orthorhombic Ca4SbNSe in Cmcm, No. 63; r2SCAN+rVV10; elastic stiffness constant C11: 110 GPa; elastic stiffness constant C12: 25.4 GPa; elastic stiffness constant C13: 29.8 GPa; elastic stiffness constant C22: 113 GPa; elastic stiffness constant C23: 26.0 GPa; elastic stiffness constant C33: 109 GPa
monoclinic BaSr8 in C2/m, No. 12; r²SCAN; elastic stiffness constant C11: 15.8 GPa; elastic stiffness constant C12: 9.8 GPa; elastic stiffness constant C13: 6.6 GPa; elastic stiffness constant C22: 11.8 GPa; elastic stiffness constant C23: 9.7 GPa; elastic stiffness constant C33: 17.9 GPa
hexagonal Zr5Sn3Sb in P6_3/mcm, No. 193; r²SCAN; elastic stiffness constant C11: 213 GPa; elastic stiffness constant C12: 72.6 GPa; elastic stiffness constant C13: 56.4 GPa; elastic stiffness constant C33: 208 GPa; elastic stiffness constant C44: 64.8 GPa
orthorhombic MnRh2IrO8 in Cmmm, No. 65; r2SCAN+U; elastic stiffness constant C44: 110 GPa; elastic stiffness constant C55: 138 GPa; elastic stiffness constant C66: 27.4 GPa